First-principles data

PET-OMAD-S (machine-learned potential) predicts that BeAg2PbS4 (I-4, no. 82) has a bulk modulus of 62 GPa.